Ce-alloyed polar Pca2₁ Hf0.25Zr0.75O2 with Ce on 6.25% of cation sites, stress-free, one quasi-random Zr23Hf7Ce2O64 cell
functional: LDA
remark: not checked against measurements
bulk modulus (Voigt–Reuss–Hill average): 225 GPa
VRH shear modulus: 107 GPa

Pt(MeCp)Me3 adsorbed on amorphous HfO2 with 6.7 OH per nm², coverage 0.84 per nm², intact
functional: r2SCAN+rVV10
remark: one small patch, and a learned potential made the glass
q_ads (Bader, net): 0.00 e
vacuum energy level shift on adsorption: 0.05 eV

HBr + GaCl2(PH2)(H2O) → PH3 + GaBrCl2(H2O) (in water), undissociated molecules at 1 mol/L in pure water, no explicit solvent
functional: ωB97M-V/SMD//B3LYP-D4
remark: checked against only a few measurements
reaction Gibbs energy ΔrG at 25 °C: -75.3 kJ/mol
electronic reaction energy: -78.2 kJ/mol

gaseous RuMeCl3, name: trichloro(methyl)ruthenium
functional: ωB97M-V without VV10//ωB97X-D3(BJ)
remark: a ground state's spin is unsure
permanent dipole moment (PDM): 2.20 D

gas-phase dissociation HfCp2(OMe) → HfCp2 + OCH3
functional: B2GP-PLYP-D3(BJ)//ωB97X-D3(BJ)
remark: not checked against measurements; a ground state's spin is unsure
bond cleavage energy at 0 K: 5.15 eV

PhSH adsorbed on dried amorphous SiO2, with strained, exposed Si and 1.4 free OH per nm², coverage 0.69 per nm², intact
functional: r2SCAN+rVV10
remark: one small patch, and a learned potential made the glass; the surface is metastable, as it has a lower form
E_def(surface): 0.77 eV
molecular deformation energy on adsorption: 0.06 eV
adsorbate-surface interaction energy E_int at the adsorbed geometry: -1.94 eV
nonlocal dispersion contribution to the adsorption energy: -0.45 eV

amorphous 1:3:2 indium-gallium-zinc oxide, Ga atom (with a share of the trapped electrons; neighbours O at 1.85, 2.01 and 2.08 Å; nearest metal Zn at 2.57 Å; 1.59 Å from the defect) at an O vacancy holding one H (charge -1; as H on metal; the missing O was bonded to 1 In, 1 Ga and 1 Zn; nearest metals Zn at 1.5 Å, Ga at 1.6 Å, In at 2.4 Å, Ga at 3.1 Å and Zn at 3.3 Å)
functional: r2SCAN
remark: a learned potential made the glass; the structure isn't a minimum in HSE06; metals trap two of the electrons, and in HSE06 such forms are almost never as stable as charge +1
increase in s-electron count within the atomic sphere relative to the same atom without the defect: 0.16

Cu_6 cluster on the clean W-terminated WC(0001) surface, lowest form found, unreacted with the surface
functional: PBEsol
remark: the same calculation in r2SCAN+rVV10 missed its lab check; a larger cell may hold a lower, longer shape
Eb/n relative to isolated adatoms (positive = attractive): 0.27 eV
detachment energy of one atom to an isolated adatom: 0.33 eV
E_form per atom (vs. bulk metal): 0.06 eV
binding energy per atom relative to free atoms (positive = bound): 4.02 eV
energy required to break up into separate 4- and 2-atom clusters on the surface: 0.66 eV
energy required to break up into separate 3- and 3-atom clusters on the surface: 0.56 eV

atomic I adsorbed on Sc/Si-terminated ScSi(010) (axes c < a < b)
functional: RPBE//rev-vdW-DF2
remark: the same calculation in rev-vdW-DF2 missed its lab check; the program warned about an electronic state
Ead (negative = bound): -3.44 eV
formation energy w.r.t. HI(g) + H2(g): -2.40 eV

wurtzite AlN with Mg on 16.7% of the cation sites and Si on 16.7% of the cation sites, (0001) film at -3% biaxial strain, one quasi-random Al32Mg8Si8N48 cell
functional: LDA
remark: not checked against measurements
longitudinal acoustic velocity along c (open circuit): 11.26 km/s

P21/c monoclinic phase of ZrO2 with Gd dopants on 12.5% of cation sites and Ta co-dopants on 12.5%, stress-free, one quasi-random Zr24Gd4Ta4O64 cell
functional: HSE06 on r2SCAN+rVV10 geometries
remark: not checked against measurements; 4f levels left out
calculated energy gap (counting any defect levels): 4.99 eV

orthorhombic Ru2Si [Pnma], (001) top surface, current in that plane and perpendicular to [010], single crystal with fully diffuse surfaces
functional: r2SCAN + a Boltzmann size-effect model
remark: not checked against measurements; its bulk resistivity comes from a calculation that missed its lab check
295 K resistivity of a square nanowire, 5 nm × 5 nm cross-section: 93.0 μΩ·cm
295 K resistivity of a square nanowire, 10 nm × 10 nm cross-section: 74.4 μΩ·cm
295 K resistivity of a square nanowire, 20 nm × 20 nm cross-section: 65.4 μΩ·cm